Simulation summary

We ran HSE06 on r2SCAN+rVV10 geometries on the tetragonal polymorph of Hf0.5Zr0.5O2 (P42/nmc) with 3.12% of its cation sites taken by Sc and 3.12% by Ta (zero pressure, one Hf15Zr15ScTaO64 SQS) (remark: not checked against measurements) and found that its shift of the highest occupied level from its position in the polar Pca2_1 phase, using anion alignment is -0.17 eV and its conduction-band offset relative to the polar Pca21 phase (anion-aligned) is 0.08 eV.

When tetragonal Hf0.5Zr0.5O2 in P42/nmc with Y at 6.25% of the cation sites, compensating O vacancies at 1.56% and non-compensating O vacancies at 1.56% of the O sites (zero pressure, one Hf15Zr15Y2O62 SQS) is calculated with HSE06 on r2SCAN+rVV10 geometries (remark: not checked against measurements), the shift of the highest occupied level from its position in the polar Pca2_1 phase, using anion alignment is 0.42 eV and the conduction-band offset relative to the polar Pca21 phase (anion-aligned) is 0.74 eV.